DFT results

crystal & case & theory & remark & log10 of the reaction probability per collision (250 °C) \\
\hline
Si(100)-(2×1) with two H per dimer, one on each dimer atom & reaction Mo(PhEt)2 → Mo(PhEt)* + PhEt (with further changes of bonds; Mo(PhEt)2 = bis(ethylbenzene)molybdenum), 1.18 nm² cell, gas at 10 Pa & transition-state theory on r2SCAN+rVV10 & this method missed its lab check on sticking probabilities; a lower path may exist; a structure isn't fully relaxed; from a constrained structure, not a true saddle; with estimated vibrations & -19.6 \\